DFT results

When the complex formed by tungsten at the hafnium position and calcium at the hafnium position (W_{Hf}–Ca_{Hf}) in m-hafnium dioxide (charge -2, spin 1, about C1 symmetry, nucleus: Hf with 7 O at 1.97 to 2.30 Å, 3.39 Å from the atom with the most spin) is calculated with r2SCAN on HSE06 geometries, the site spin magnetisation (Voronoi-cell integration) is 0.018 electrons.